First-principles data

According to r2SCAN with a full core hole, an O atom (neighbours Ga at 1.86 Å (which has 5 O), Ga at 1.87 Å (3 O), Zn at 1.95 Å (5 O); 3.23 Å from the defect) at an O vacancy (charge 0; the missing O was bonded to 1 In, 2 Ga and 1 Zn; nearest metals Ga at 1.5 Å, Zn at 1.7 Å, Ga at 2.4 Å, In at 2.5 Å and In at 3.5 Å) in a-InGaZnO4 model prepared by cooling at 270 K/ps (broadening of 1 eV, energy axis shifted so the ZnO peak matches experiment) (remark: such values missed their lab check; a learned potential made the glass) has a rising-edge energy at 0.25 Mb in the O K-edge absorption spectrum of 532.40 eV, an O K-edge XAS intensity-weighted average energy (IWAE, 528–548 eV) of 538.75 eV, an E_peak (O K-edge XAS, peak 1 of 3) of 535.4 eV, an absorption peak position E_peak at the O K edge (peak 2 of 3) of 539.5 eV and an O K-edge XANES peak position (peak 3 of 3) of 541.9 eV.
At the DD-r2SCAN level, a Hg_{Si} center in low quartz (SiO2) (M_tot = 1 μ_B at q = +1, M_tot = 0 μ_B at q = 0) (remark: it has rearranged away from the named sites; the same atoms are lower as another defect; such values missed their lab check) shows a PL band width W(0 K) for electron capture by the +1 state of 0.60 eV and an emission FWHM at 0 K for hole capture in charge state 0 of 0.58 eV.